DFT results

Formula  Symmetry  System  Method  Result
B2 PdAl  Pm-3m  Ge substituting for Pd, 1 in 16  r²SCAN  mean density of states in a window of roughly ±0.4 eV centred on E$_{F}$ 0.283 states/eV per atom
YPd$_{6}$Ga$_{4}$  P-6m2  Zn-on-Ga substitution (9-fold site), 1 in every 12 substituted  vdW-DF3-opt1  mean density of states in a window of roughly ±0.4 eV centred on E$_{F}$ 0.407 states/eV per atom
Mg$_{2}$Ir$_{2}$Si  C2/m  Au-on-Ir substitution, 1 in every 12 substituted  HSE  mean density of states in a window of roughly ±0.4 eV centred on E$_{F}$ 0.259 states/eV per atom
La$_{4}$Pt  I4/m  neutral interstitial La, 25-site supercell  GGA-PBEsol  mean density of states in a window of roughly ±0.4 eV centred on E$_{F}$ 1.190 states/eV per atom
Cu$_{3}$NiTe$_{4}$  P-43m  -  mBEEF  mean density of states in a window of roughly ±0.4 eV centred on E$_{F}$ 0.710 states/eV per atom
Fe$_{2}$AlGe  P4/mmm  neutral antisite Fe on the Al sublattice, 32-site supercell  MS-B86bl  mean density of states in a window of roughly ±0.4 eV centred on E$_{F}$ 0.721 states/eV per atom; spin polarization ratio near the Fermi energy 0.96 %; maximum atom-resolved spin moment 2.370 μB
RhPt$_{2}$  I4$_{1}$/amd  -  r²SCAN+SOC  mean density of states in a window of roughly ±0.4 eV centred on E$_{F}$ 1.472 states/eV per atom
IrAg$_{2}$Zn$_{5}$  C2/m  -  r²SCAN  mean density of states in a window of roughly ±0.4 eV centred on E$_{F}$ 0.278 states/eV per atom